Within PBEsol ΔSCF on r2SCAN+rVV10 geometries, a surface O atom (bonded to 2 Si; 1.6 Å below the surface's top heavy atom; one of 17 alike) of dehydrated amorphous SiO2 surface exposing strained silicon atoms and bearing 1.4 free OH groups per square nanometer (remark: its lab check passed, but had no case like this; one small patch, and a learned potential made the glass; the surface is metastable, as it has a lower form) is found to have a core-level O 1s binding energy (from the vacuum level, calibrated to one measured line) of 537.92 eV and a core-level O 1s binding-energy shift (relative to the substrate's own line) of -0.25 eV.
Al(N(CH3)3) adsorbed on Co(0001) was studied in rev-vdW-DF2 (remark: this method missed its lab check), where its formation energy (against Al(s), CH4(g), NH3(g) and H2(g)) equals 0.89 eV.
Within scalar-relativistic r2SCAN, an isolated neutral H–Fe atom pair (lowest electronic state found, unrestricted calculation) is found to have a net number of unpaired spins (0.25 Å apart) of 3, a net number of unpaired spins (0.3 Å apart) of 3, a net number of unpaired spins (0.35 Å apart) of 3, a net number of unpaired spins (0.4 Å apart) of 3, a net number of unpaired spins (0.45 Å apart) of 3 and a net number of unpaired spins (0.5 Å apart) of 3.
Within transition-state theory on ωB97M-V//PBE0-D3(BJ), the gas-phase reaction La(iBu)3 → LaH(iBu)2 + Me2C=CH2 (remark: not checked against measurements; the saddle lies below the separated products) is found to have a log10 of the high-pressure rate constant in s⁻¹ (200 °C) of 5.8, a log10 of the high-pressure rate constant in s⁻¹ (300 °C) of 7.2 and a log10 of the high-pressure rate constant in s⁻¹ (400 °C) of 8.2.
Within r2SCAN+rVV10, a surface Ru atom (bonded to H and 9 Ru; level with the adsorbate-free surface's top heavy atom; one of 4 alike) beside reacted Ru(EtCp)2 (split into C14H16Ru (on Ru) and 2 × H (on Ru)) on bare Ru(0001) (coverage 0.99 per nm²) (remark: other products may be lower) is found to have a bond length Ru-H of 1.86 Å, a shortest bond length Ru-Ru of 2.58 Å and a longest bond length Ru-Ru of 2.74 Å.
Within rev-vdW-DF2, C in place of one Ti atom 2.8 Å below the Si/Ti-terminated C54-TiSi2(131) surface (axes a < b < c, C relaxes off the site) (remark: metastable, as a structure with a displaced host atom lies over 1 eV lower) is found to have a height of C above the clean surface's top atoms of -1.72 Å, a displacement of C from the lattice site of 1.52 Å, a distance from C to the nearest Si of 1.88 Å, a distance from C to the nearest Ti of 2.25 Å, a Bader charge of C of -2.31 e and a largest displacement of a host atom of 0.93 Å.
Within PBEsol on r2SCAN geometries, substitutional Zn on the Ga site at the (111) intrinsic stacking fault in cubic gallium nitride GaN (F-43m) (defect charge of -1) (remark: not checked against measurements) is found to have a segregation energy (on the site nearest the fault plane, negative if bound, from the side of the polar fault on which the guest's energy is lower) of 0.109 eV and a segregation energy (on the lowest site near the fault, negative if bound, from the side of the polar fault on which the guest's energy is lower) of 0.000 eV.
A Co interstitial (Co_i) in cubic hafnium nitride HfN (Fm-3m) was studied in DFT-r2SCAN (remark: not checked against measurements; it pushes an atom of N off its site), where its solution energy (against bulk Co) equals 6.44 eV.